[r2SCAN] sodium thioarsenate (space group Pmn2_1, orthorhombic) (remark: doubtful): effective mass of electrons = 1.95 mₑ
[r2SCAN] KAuBr3 (potassium gold bromide) (space group C2/m, monoclinic): effective mass of electrons = 0.34 mₑ
[HSE06] Cd2Si2PAs3 (space group C2, monoclinic): effective mass of electrons = 0.14 mₑ
[PBEsol] NaHCl2 (space group Pnnm, orthorhombic): effective mass of electrons = 0.42 mₑ
[AM05] Cs2GeBrCl4I (space group I4mm, tetragonal): effective mass of electrons = 0.52 mₑ
[LDA] Sb6S4Te5 (space group Cm, monoclinic), free-standing 2D crystal, 2 layers: effective mass of electrons = 0.14 mₑ
[r2SCAN] Ag4TaNb3O12 (silver tantalum niobium oxide) (space group Im-3m, cubic): effective mass of electrons = 0.43 mₑ
[GLLB-SC] Sn2PtSe6 (tin platinum selenide) (space group R-3, rhombohedral): effective mass of electrons = 0.77 mₑ
[rVV10] W2S3Te (space group P2/m), sheet, 3 layers (remark: doubtful): effective mass of electrons = 0.59 mₑ
[PBEsol] Ag6RbCsTe2S2 (space group Cm, monoclinic): effective mass of electrons = 0.50 mₑ
[WC] InSnBr3 (indium tin bromide) (space group R-3, rhombohedral) (remark: doubtful): effective mass of electrons = 0.66 mₑ
[rVV10] Mo2SSe2Te (space group Cm, monoclinic) (remark: doubtful): effective mass of electrons = 0.64 mₑ
[r2SCAN] Sc4SiGe3O14 (space group P1, triclinic): effective mass of electrons = 2.68 mₑ
[r2SCAN] Ag2Pt4Se5S (space group Cm, monoclinic) (remark: doubtful: the gap is so narrow that the bands may be inverted): effective mass of electrons = 0.17 mₑ
[GAM] MgBi2Te4 (magnesium bismuth telluride) (space group R-3m, rhombohedral): effective mass of electrons = 0.14 mₑ
[PBEsol] K2NaI3 (potassium sodium iodide) (space group Immm, orthorhombic): effective mass of electrons = 0.30 mₑ
[vdW-DF-cx] CaMgP2Se6 (space group R3), sheet, 2 layers: effective mass of electrons = 0.49 mₑ
[rVV10+SOC] K2TlCl3 (space group Immm) (remark: doubtful): effective mass of electrons = 0.74 mₑ
[HSE12s] WMo2S5Te (space group Cm), sheet, 1 layer: effective mass of electrons = 0.42 mₑ
[PBEsol] Fe4As4TeSe3 (space group P1, triclinic): effective mass of electrons = 1.13 mₑ
[WC] K3ZnH5 (space group I4/mcm): effective mass of electrons = 0.63 mₑ
[LDA] CdTlF2Br (space group P4mm, tetragonal) (remark: doubtful): effective mass of electrons = 1.09 mₑ
[r²SCAN+D3(BJ)] MgHgTe2 (magnesium mercury telluride) (space group I-42d, tetragonal): effective mass of electrons = 0.13 mₑ
[r2SCAN] BaCuAs (barium copper arsenide) (space group P2_13, cubic): effective mass of electrons = 0.55 mₑ